Simulation summary

Within rev-vdW-DF2, Sc(CH$_{3}$NC(CH$_{3}$)NCH$_{2}$) on the Al/Sc-terminated Al$_{3}$Sc(111) surface is found to have a shortest Sc–Al bond length between adsorbate and surface of 2.72 angstrom, a d$_{min}$(Sc_ads-Sc_surf) of 3.34 angstrom, a shortest C–Al bond length between adsorbate and surface of 2.22 angstrom, a shortest C–Sc bond length between adsorbate and surface of 2.54 angstrom, a shortest N–Sc bond length between adsorbate and surface of 2.27 angstrom and a maximum Sc-N bond length within the adsorbate of 2.19 angstrom.